First-principles data

NiNaAsO4 (R-3, rhombohedral) / DFT-r2SCAN / V/N: 13.3 Å³ per atom
MnF2 (Fm-3m, cubic) / r2SCAN+U+rVV10 / heat of formation: -2.93 eV per atom; vs expt.: MnF2 (P42/mnm): formation enthalpy = -190 kcal/mol (298 K)
L12 PdCo3 / DFT-r2SCAN / calculated density: 9.79 g/cm3 / signed distance to the hull of all other phases (positive above): 56 meV atom⁻¹ / E_coh: 4.52 eV per atom / density of states at the Fermi level: 0.73 per eV per atom
TlZn4P3 (P4/mmm, tetragonal) / DFT-r2SCAN / magnetic moment per atom: 0.00 μB per atom
CsGaH2 (Cmcm) / DFT-r2SCAN / calculated density: 3.77 g/cm3 / signed distance to the hull of all other phases (positive above): 18 meV atom⁻¹ / E_coh: 2.36 eV per atom
Pt2CaB (P6_222, hexagonal) / DFT-r2SCAN / magnetic moment per atom: 0.00 μB per atom
TlMg4As3 (P4/mmm, tetragonal) / DFT-r2SCAN / heat of formation: -0.58 eV per atom
1T-LiTiSe2 (P-3m1) / DFT-r2SCAN / magnetic moment per atom: 0.25 μB per atom
LiBaSeF (P4/nmm) / r2SCAN+rVV10 / heat of formation: -2.76 eV per atom
CuCs2F6 (I4/mmm, tetragonal) / r2SCAN+rVV10 / calculated density: 4.31 g/cm3 / E_coh: 3.49 eV per atom
Be2SbF7 (C2/m, monoclinic) / DFT-r2SCAN / heat of formation: -3.03 eV per atom
SnMgCa2N (P4/mmm, tetragonal) / r2SCAN+rVV10 / calculated density: 3.78 g/cm3 / E_coh: 3.76 eV per atom / density of states at the Fermi level: 0.35 per eV per atom